Calculations on HfO₂ (polar orthorhombic Pca2₁) doped with Be on 3.12% of the cation sublattice and charge-balanced by vacancies on 1.56% of O sites ((111) film at -2% biaxial strain, one quasi-random Hf31BeO63 cell, uniform polarization reversal with oxygen crossing the cation planes, through Pbcm) with r2SCAN+rVV10 yield a mean travel of the anions relative to the cations of 0.685 Å and an effective charge of an anion over its travel of -2.03 e.